First-principles data

Crystal & Space group & System & Method & Result & lab value \\
\hline
Hf$_2$La$_2$O$_5$Se$_2$ & I4/mmm & (001) biaxial strain, ε$_∥$ = +1.5%, ε$_⊥$ = 0 & revTPSS & calculated direct band gap 2.047 eV & - \\
V$_3$S$_2$Te$_4$ & P3m1 & ↑↓↑↓ spin stacking of (11$\bar{2}$0) planes & DFT-LDA & net spin moment 0.00 Bohr magnetons per atom & - \\
WZr$_2$Te$_6$ & C2/m & - & HSE06 hybrid DFT & calculated energy band gap 0.00 eV & - \\
ZrTi$_2$Se$_5$Te & P3m1 & biaxial ε$_∥$ = +1.5%, (0001) plane & optPBE-vdW & strain energy E$_s$ 3.247 meV per atom; direction-averaged in-plane stress σ$_{ip}$ (positive for tension) 1.534 GPa & - \\
Al$_2$Ag$_2$SeS$_3$ & C2/m & keeping the In$_2$Al$_2$SeS$_3$ lattice & DFT (PBEsol) & mean NN distance 2.312 Å; average of the 5 shortest interatomic distances from the Ag site 2.780 Å & - \\
hafnium silicate & F$\bar{4}$3m & - & HSE06 hybrid DFT & calculated density 3.264 g/cm^3; mean NN distance 1.670 Å; a 8.196 Å; average of the 4 shortest interatomic distances from the Hf site 1.931 Å & HfSiO4 (tetragonal, I41/amd): density 7 g/cm³ (298 K) \\
cesium lead bromide & P4/mbm & -3% axial strain in the [100] direction & r2SCAN meta-GGA & strain energy E$_s$ 1.759 meV per atom; uniaxial tensile stress (negative in compression) -0.442 GPa & - \\
CdClI & Cm & Cm order with 50% unlike pairs & r²SCAN+D3(BJ) & V/N 30.3 Å3/atom & - \\